First-principles data

With r2SCAN meta-GGA, we obtain for the (0001) surface plane of Ni₂CuGe₄ [R3̄m] (16.2 Å film) a work function of 4.48 eV.